Calculated properties

Compound & Space group & Case & Functional & Result \\
\hline
ordered Ba0.75Ca0.25O & Amm2, no. 38 & - & DFT (r2SCAN) & mass per unit volume 5.34 g/cm^3; decomposition energy ΔEd (compound minus competing phases) 103 meV atom⁻¹; atomization energy per atom 5.22 eV atom⁻¹ \\
NaTaSe2 & P-6m2 & elements: metals & r²SCAN+rVV10 & lowest E_f (antisite pair) 5.67 eV \\